Computed values

At the r2SCAN+U level, tetragonal CrPaSi2O8 in I-4m2, tetragonal shows a formation energy of -3.0 eV/atom. According to r2SCAN meta-GGA, Ti2Ga2Al in P4/m has a volume of 16 Å³/atom.